gas-phase reaction CHCCHCCCHCHO → CHCCHCCCH + HCO by ωB97M-V//PBE0-D3(BJ) (remark: not checked against measurements) → reaction enthalpy at 298 K 333.5 kJ/mol
gas-phase reaction Ru3(CO)12 → Ru3(CO)11 + CO by ωB97M-V//PBE0-D3(BJ) (remark: this method missed its lab check) → reaction enthalpy at 298 K 186.4 kJ/mol
gas-phase reaction Hf(CH3)2Cp2 + Si(OH)(OSiH3)3 → Hf(OSi(OSiH3)3)(CH3)2Cp + CpH, second reactant: a molecular model of a lone silanol; surface modeled: silica by PW6B95-D3(BJ)//ωB97X-D3(BJ) (remark: not checked against measurements) → reaction enthalpy at 298 K -11.2 kJ/mol
the gas-phase reaction Sn(iPr)(NMe2)3 + HF → Sn(iPr)F(NMe2)2 + HNMe2 by ωB97M-V//PBE0-D3(BJ) (remark: not checked against measurements) → reaction enthalpy at 298 K -70.8 kJ/mol, Gibbs energy of reaction at 298 K and 1 bar -84 kJ/mol, Gibbs energy of reaction at 500 K and 1 bar -94 kJ/mol, Gibbs energy of reaction at 700 K and 1 bar -102 kJ/mol
gas-phase reaction Al(iPr-amd)(CH3)2 → Al(iPr-amd) + C2H6, iPr-amd: N,N'-diisopropylacetamidinate by optB88-vdW//PBE0-D3(BJ) (remark: not checked against measurements) → reaction enthalpy at 298 K 180.7 kJ/mol
gas-phase ligand exchange Ir(acac)(CO)2 + AlI3 → IrI(CO)2 + Al(acac)I2, acac: acetylacetonate by PBE0-D3(BJ)//ωB97X-D3(BJ) (remark: not checked against measurements) → reaction enthalpy at 298 K -71.8 kJ/mol
gas-phase reaction Zr(N(CH3)2)4 + Si(NH2)4 → Zr(NHSi(NH2)3)(N(CH3)2)3 + HN(CH3)2, second reactant: a molecular model of an amino group; surface modeled: silicon nitride by PW6B95-D3(BJ)//ωB97X-D3(BJ) (remark: not checked against measurements; the new group bends back onto the metal, which a surface may not allow) → reaction enthalpy at 298 K -42.0 kJ/mol
gas-phase abstraction Ru(PhEt)(chd) + H → Ru(cyclo[C(CH2CH2)CHCHCHCHCH])(chd) + H2, PhEt: ethylbenzene, chd: 1,3-cyclohexadiene by r²SCAN-D4//ωB97X-D3(BJ) (remark: the same calculation in ωB97M-V missed its lab check on transition metals' reaction enthalpies) → reaction enthalpy at 298 K -26.3 kJ/mol
insertion channel of the gas-phase SiF2 + InCl3 reaction leading to In(SiClF2)Cl2 by ωB97M-V//ωB97X-D3(BJ) → reaction enthalpy at 298 K -145.2 kJ/mol, Gibbs energy of reaction at 100 °C and 1 bar -89.7 kJ/mol, Gibbs energy of reaction at 200 °C and 1 bar -74.1 kJ/mol, Gibbs energy of reaction at 300 °C and 1 bar -58.6 kJ/mol, Gibbs energy of reaction at 400 °C and 1 bar -43.1 kJ/mol
gas-phase reaction MoOF4 + Si(OSiH3)3 → MoOF3 + SiF(OSiH3)3, second reactant: a molecular model of an E′ centre, which is a threefold Si with an unpaired electron; surface modeled: silica by r²SCAN-D4//ωB97X-D3(BJ) (remark: not checked against measurements) → reaction enthalpy at 298 K -199.0 kJ/mol
gas-phase reaction RhBr3 + NH3 → RhBr2(NH2) + HBr by r²SCAN-D4//PBE0-D3(BJ) (remark: not checked against measurements; a ground state's spin is unsure) → reaction enthalpy at 298 K 32.5 kJ/mol
the gas-phase reaction NbH3Cp2 → NbH2(cyclo[CCHCHCHCH])Cp + H2 by r²SCAN+rVV10//PBE0-D3(BJ) (remark: not checked against measurements) → reaction enthalpy at 298 K 251.6 kJ/mol
the gas-phase reaction NH3 + cyclo[CH2SiH2CH2SiH2] → CH3SiH2CH2SiH2NH2, second reactant: a molecular model of a carbosilane ring of two Si; surface modeled: a low-k organosilicate by CCSD(T)//ωB97X-D3(BJ) (remark: not checked against measurements) → reaction enthalpy at 298 K -129.9 kJ/mol
gas-phase reaction Al(N(CH3)2)2Cp → Al(N(CH3)2)(CH3N)Cp + CH3 by RPBE//PBE0-D3(BJ) (remark: not checked against measurements) → reaction enthalpy at 298 K 289.1 kJ/mol
the gas-phase ligand exchange RhCl(PF3)2 + SiH3N(CH3)2 → Rh(N(CH3)2)(PF3)2 + SiH3Cl by ωB97M-V//ωB97X-D3(BJ) (remark: not checked against measurements) → reaction enthalpy at 298 K 34.1 kJ/mol, Gibbs energy of reaction at 100 °C and 1 bar 41.6 kJ/mol, Gibbs energy of reaction at 200 °C and 1 bar 43.9 kJ/mol, Gibbs energy of reaction at 300 °C and 1 bar 46.2 kJ/mol, Gibbs energy of reaction at 400 °C and 1 bar 48.6 kJ/mol
the gas-phase reaction Mg(NEtMe)2 + H2O → Mg(NEtMe)(OH) + HNEtMe by ωB97M(2)//PBE0-D3(BJ) (remark: not checked against measurements) → reaction enthalpy at 298 K -61.0 kJ/mol
gas-phase reaction H2O + Si(CH3)(OSiH3)3 → CH4 + Si(OH)(OSiH3)3, second reactant: a molecular model of a methyl; surface modeled: a low-k organosilicate by CCSD(T)//ωB97X-D3(BJ) (remark: not checked against measurements) → reaction enthalpy at 298 K -108.9 kJ/mol
gas-phase reaction MeCpH → MeCp + H, MeCpH: 1-methylcyclopentadiene by r²SCAN+rVV10//PBE0-D3(BJ) → reaction enthalpy at 298 K 317.0 kJ/mol
gas-phase reaction TaH(OEt)4 → Ta(OEt)3 + EtOH by ωB97M-V//PBE0-D3(BJ) (remark: not checked against measurements) → reaction enthalpy at 298 K 242.7 kJ/mol, Gibbs energy of reaction at 298 K and 1 bar 182 kJ/mol, Gibbs energy of reaction at 500 K and 1 bar 139 kJ/mol, Gibbs energy of reaction at 700 K and 1 bar 98 kJ/mol
gas-phase reaction Ir(EtCp)(C2H4)2 + H2 → IrH(C2H4)2 + EtCpH by ωB97M(2)//PBE0-D3(BJ) (remark: not checked against measurements) → reaction enthalpy at 298 K 228.4 kJ/mol
gas-phase protolysis RhCp(CO)2 + N2H4 → Rh(NH2NH)(CO)2 + CpH by PBE0-D3(BJ)//ωB97X-D3(BJ) (remark: the same calculation in ωB97M-V missed its lab check on transition metals' reaction enthalpies) → reaction enthalpy at 298 K 89.3 kJ/mol
gas-phase reaction Al(CH3CH(CH2)CH3)2(CH3) → Al(CH3CH(CH2)CH3)(CH3)2 + CH3CHCH2 by r²SCAN+rVV10//PBE0-D3(BJ) (remark: not checked against measurements) → reaction enthalpy at 298 K 80.7 kJ/mol
gas-phase reaction Zr(NHtBu)4 → Zr(NH2)(NHtBu)3 + Me2C=CH2 by ωB97M-V//PBE0-D3(BJ) (remark: not checked against measurements) → reaction enthalpy at 298 K 68.0 kJ/mol, Gibbs energy of reaction at 298 K and 1 bar 6 kJ/mol, Gibbs energy of reaction at 500 K and 1 bar -40 kJ/mol, Gibbs energy of reaction at 700 K and 1 bar -85 kJ/mol
the gas-phase reaction Zr(NMe2)3(StBu) → Zr(NMe2)3(SH) + Me2C=CH2 by ωB97M(2)//PBE0-D3(BJ) (remark: not checked against measurements) → reaction enthalpy at 298 K 67.5 kJ/mol